Simulation summary

Within TASK, V_O near the SiO$_2$/Si$_{0.75}$Ge$_{0.25}$(001) interface, Si$_{0.75}$Ge$_{0.25}$ strained to Si (4.2 Å into the amorphous SiO2 from interface 1, at a site bonded to 2 Si) (remark: one site in one model; shallow levels aren't counted) is found to have a stable charge across the gap of Si0.75Ge0.25 of 0.00 e. a shorted metal-ferroelectric-metal structure of Pca2_1 Hf$_{0.5}$Zr$_{0.5}$O$_2$(001) with W(110) as top and bottom electrodes (8 cation planes thick, ordered alloy, bcc W strained to fit the film, abrupt single-domain model, polarization counted from cubic fluorite, with Mg in place of all the outermost cations and 1 O removed for each outermost cation at its top interface, polarized away from the top interface, at the interface that the polarization points toward) was studied in r2SCAN+rVV10 (remark: not checked against measurements; the film became distorted at an interface), where its areal density of contacts from the film's Hf to the electrode's W equals 15.1 per nm², its shortest length of contacts from the film's Hf to the electrode's W equals 2.87 Å and its mean length of contacts from the film's Hf to the electrode's W equals 3.33 Å. Within rev-vdW-DF2, SiH$_3$ on the Si-terminated tetragonal WSi$_2$(112) surface at an initial F coverage of 16.9 atoms/nm² (1.24 nm² cell) (remark: this method missed its lab check on clean surfaces; the surface itself rearranges; the layer rearranges into a higher form than its reference, and a lower one may exist; an adsorbed state may be short-lived; the layer has a lower arrangement that the search missed; may include a further rebuilding of the surface) is found to have a change in adsorption energy from the clean surface (positive if weaker) of 1.20 eV. An O atom (bonded to 1 Ga and 2 Zn at 1.88 to 1.94 Å) in gallium zinc oxide (amorphous, 1 Ga per 2 Zn) (defect-free, quenched sample 7) was studied in r2SCAN with semicore states (remark: such values missed their lab check; a learned potential made the glass; the sign means little, as η is near 1), where its quadrupole coupling C_Q of ¹⁷O equals -3.18 MHz. Within rev-vdW-DF2, CH$_3$CH(CH$_3$)OH* decomposition to CH$_3$CH(CH$_3$)O* + H* over Mo(110) in the presence of coadsorbed ethylcyclopentadienyl (EtCp) at 2.3 nm⁻² (1.75 nm² cell) (remark: this method missed its lab check on clean surfaces' barriers; the clean surface's cell may differ in width) is found to have an energy of the transition state less that on the clean surface, both relative to the gas of 0.40 eV. Within r²SCAN, an In atom (bonded to 5 O; to 6 O without the defect; 2.35 Å from the defect) at an O vacancy (charge +2; the missing O was bonded to 1 In, 2 Ga and 1 Zn; nearest metals Ga at 1.9 Å, Zn at 2.2 Å, In at 2.3 Å, Ga at 2.4 Å and Ga at 3.5 Å) in a-InGaZnO (In:Ga:Zn = 1:4:1) (remark: not checked against measurements; a learned potential made the glass; includes a lasting rearrangement of the glass; without the cell's charged background, about 0.2 eV higher per unit of positive charge; with the core hole its sign may differ) is found to have an initial-state In 1s binding-energy shift (relative to its element's mean in the defect-free film) of 0.58 eV and an initial-state In 1s binding-energy shift (relative to the same atom without the defect) of 0.15 eV. The $\mathrm{Ni_{Si}}$ defect in ruthenium monosilicide (Pm$\bar{3}$m) was studied in RPBE on r2SCAN geometries (remark: not checked against measurements; may not be converged with the cell's size), where its solution energy (against bulk Ni and bulk Si) equals 0.88 eV. Within HSE, the $\mathrm{Pd_{Y}}$ defect in YAl$_3$N$_4$ (Cm) (an ordered alloy) is found to have a distance from the Pd atom to its nearest neighbour, N (charge +3) of 1.81 Å, a displacement of the Pd atom from the lattice site (charge +3) of 0.65 Å, a distance from the Pd atom to its nearest neighbour, N (charge +1) of 1.97 Å, a displacement of the Pd atom from the lattice site (charge +1) of 0.12 Å, a distance from the Pd atom to its nearest neighbour, N (charge 0) of 2.05 Å and a displacement of the Pd atom from the lattice site (charge 0) of 0.07 Å. A surface F atom (bonded to 3 Zn; 3.0 Å below the adsorbate-free surface's top heavy atom) beside reacted HF (split into F (on Zn) and H (on O)) on fluorinated hexagonal (wurtzite) ZnO(10$\bar{1}$0) with a surface F density of 11.9 nm⁻² (coverage 0.75 per nm²) was studied in r2SCAN ΔSCF on r2SCAN+rVV10 geometries (remark: its lab check passed, but had no case like this; the surface is metastable, as it has a lower form; other products may be lower), where its core-level F 1s binding energy (from the vacuum level of the adsorbate-free surface, calibrated to one measured line) equals 691.49 eV. GaP (F-43m) with Be on 1.56% of the Ga sites (3.9×10²⁰ cm⁻³) (periodic array of neutral dopants, at the undoped r2SCAN lattice, no spin-orbit coupling) was studied in TASK on r2SCAN geometries (remark: the same calculation in HSE06 missed its lab check), where its optical effective mass (undoped host with as many holes in rigid bands) equals 0.423 m_e and its unscreened plasma energy (undoped host with as many holes in rigid bands) equals 1.12 eV. Within optB86b-vdW on r2SCAN geometries, Na migration by the vacancy mechanism in Nb2N (P-31m) (on Nb's site, paired with a vacancy of Nb) (remark: the same calculation in r2SCAN missed its lab check) is found to have an activation energy of diffusion at a fixed vacancy concentration of 3.19 eV. Within r2SCAN on PBEsol geometries, Al randomly substituted for Y in YAl (Cmcm) (6.2 per 100 lattice sites, or 12% of the Y sites) (remark: even the perfect host changes shape in PBEsol, so it may not keep this structure; the lattice partly rebuilt itself on relaxing; a cell changed shape, which a film might not allow) is found to have a density of states at the Fermi level of 0.75 states/(eV atom). Within r2SCAN+rVV10//rev-vdW-DF2, the reaction Ir(CH2CHCH2)* → Ir* + CH2CHCH2* on Si-terminated IrSi(011) (axes b < a < c) precovered with 15.3 Si per nm² (1.57 nm² cell) (remark: this method puts whole depositions too far uphill; the surface itself rearranges; an adsorbed state may be short-lived; the layer is metastable) is found to have a reaction energy (each species adsorbed separately) of 0.35 eV. Fe migration by the vacancy mechanism in Ti2AlC (P63/mmc) (on Al's site, paired with a vacancy of Al) was studied in PBEsol on r2SCAN geometries (remark: not checked against measurements), where its solute-vacancy binding energy (positive if they attract) equals 0.15 eV. Within r²SCAN, indium diffusion via vacancies in tantalum disilicide (P6$_2$22) (on Si's site, paired with a vacancy of Si) (remark: not checked against measurements) is found to have a solute-vacancy binding energy (positive if they attract) of 0.24 eV. The $\mathrm{H_{i}}$ defect in zinc blende boron monoarsenide (net spin 0 μB at charge +1 and 1 μB at charge 0) was studied in DD-r2SCAN, where its transition level above valence band (+1/0) equals 0.58 eV and its transition level below conduction band (+1/0) equals 1.30 eV. the product complex of the gas-phase protolysis TaH2(CH3O)3 + H2 → TaH3(CH3O)2 + CH3OH (singlet) was studied in ωB97X-D3(BJ), where its H-O distance (bond that the reaction forms) equals 0.97 Å and its H-O Mayer bond order (bond that the reaction forms) equals 0.93. Within r2SCAN+rVV10 + SOC, monolayer puckered GeS (free-standing) containing Si_Ge (remark: one charge is never the lowest in HSE06 (negative U); an unsure charge correction; such values missed their lab check) is found to have a transition level above valence band (-1/-2) of 2.32 eV, a transition level below conduction band (-1/-2) of -0.36 eV and a transition level relative to the vacuum level (-1/-2) of -3.02 eV. A Si atom (bonded to 1 O at 1.68 Å and 3 Si at 2.39 to 2.54 Å; 1.3 Å from the defect's centre; 0.4 Å into the Si from the Si/SiO2 interface at the channel's lower face) at an O vacancy (charge 0; 0.2 Å into the Si from the Si/SiO2 interface at the channel's lower face) in a stack of HfO2/SiO2 on Si(001) was studied in r2SCAN ΔSCF on HSE06 geometries (remark: atoms' shifts narrowly missed their lab check; one small model of the interface; the frozen core made Si's shifts 12% too large in test molecules), where its core-level Si 2p binding-energy shift (relative to the same atom without the defect) equals -0.73 eV. Within DD-PBE0 on HSE06 geometries, the $\mathrm{Ta_{Zr}}$–$\mathrm{Cl_{O}}$ pair in monoclinic zirconium oxide (charge +1, spin 1/2, on the O site with 3 Zr at a mean 2.09 Å, about C1 symmetry, nucleus: Zr with 7 O at 2.04 to 2.25 Å, 3.34 Å from the atom with the most spin) is found to have a net spin on the atom (in its Voronoi cell) of 0.014 electrons. S migration toward the interior of RuAl at its Al/Ru-terminated (110) facet (1.3 S atoms/nm², from its most stable site up to 2.15 Å deep to that 2.15 to 4.3 Å deep) was studied in r2SCAN+rVV10 on rescaled rev-vdW-DF2 geometries (remark: not checked against measurements; the slab may have a lower magnetic state; metastable, as a structure with a displaced host atom lies over 1 eV lower; the saddle leads to a state with a displaced host atom; not the effective barrier, as the route passes a lower minimum that would trap the atom), where its energy of the saddle point relative to the starting site (without zero-point energy) equals 0.14 eV. Within r2SCAN ΔSCF, an O atom (of a hydroxyl; neighbours Zn at 2.01 Å (which has 4 O), Zn at 2.09 Å (4 O), In at 2.24 Å (5 O); H at 0.988 Å; 0.99 Å from the defect) at two interstitial H from a split H2 (charge 0; as one H on metal and a hydroxyl; the metals nearest to either H are Zn at 1.6 Å, Zn at 2.4 Å, Zn at 2.5 Å, In at 2.6 Å and In at 2.7 Å) in indium zinc oxide (amorphous, 1 In per 5 Zn) (remark: a learned potential made the glass; includes a lasting rearrangement of the glass) is found to have a core-level O 1s binding-energy shift (relative to its element's mean in the defect-free film) of 1.44 eV. Within DFT-LDA, wurtzite AlN with Sr on 12.5% of the cation sites and Hf on 12.5% of the cation sites (stress-free, one quasi-random Al36Sr6Hf6N48 cell, single domain) (remark: not checked against measurements) is found to have an elastic constant C11 of 277 GPa, an elastic constant C12 of 131 GPa, an elastic constant C13 of 113 GPa, an elastic constant C33 of 253 GPa and an elastic constant C44 of 78 GPa. Within r2SCAN+rVV10, the reaction O-H* + In(NMe2)3 → O-In(NMe2)2* + HNMe2 (first ligand exchange) on hydroxylated β-Ga$_2$O$_3$(010) with 5.8 terminal and 5.8 bridging OH/nm² (1.37 nm² cell) (remark: this method missed its lab check on barriers; a barrierless path may exist; a more strongly bound state lies off this path; the path ends above the lowest product, and the step's own rise may be far lower) is found to have an overall barrier (largest rise from any state to a later one, desorption included) of 0.46 eV.